First-principles data

| Compound | Symmetry | Case | Method | Remark | Result |
|---|---|---|---|---|---|
| Ir2Si | #62 | neutral silicon vacancy, μ_Si at the Si-rich limit | r2SCAN | - | E_f (unrelaxed) 3.18 eV; net moment change 0.0 μB |
| YSO5H | #14 | (011) slab, top layer O (out of SO), then O (out of YO), a half-occupied layer of H, Y (out of YO), 2 O, S (out of SO) and 2 O, from the bulk band edges | r2SCAN | - | IP 7.63 eV |
| InTi2N | #194 | (10-11) slab, top layer N, then In and, on the other side, top layer In, then Ti | r2SCAN | - | averaged surface energy E_surf 1.71 J m⁻²; mean tensile surface stress averaged over in-plane directions 1.4 N/m |
| CuY3GeS7 | #173 | yttrium vacancy, Δμ at the growth limit of lowest defect ΔHf | r2SCAN with HSE06 band edges | further charges may be stable | midgap formation energy 1.02 eV |